Simulation summary

r2SCAN+U gives Ba3NiTa2O9 (space group P-3m1) a shear elastic modulus of 87 GPa and an elastic modulus (E) of 219 GPa.

r²SCAN predicts that Ta2NiB2 (space group Immm) has a shear elastic modulus of 203 GPa and an elastic modulus (E) of 493 GPa.

r²SCAN gives Th3HgC (space group Pm-3m) a shear elastic modulus of 51 GPa and an elastic modulus (E) of 130 GPa.

r²SCAN predicts that Hf3Rh (space group I-42m) has a shear elastic modulus of 25 GPa and an elastic modulus (E) of 71 GPa.